* orthorhombic ordered Sn0.25Si0.75O2 [Immm, #71], neutral missing O atom (site 2 of 3), 36-atom supercell, referenced to the pure elements: r²SCAN formation energy 4.2 eV
* orthorhombic ordered Sc0.75In0.25N [Pmmm, #47], neutral missing N atom (site 2 of 3), 32-atom supercell, referenced to the pure elements: MACE-MPA-0+D3(BJ) (machine-learned potential) formation energy 2.5 eV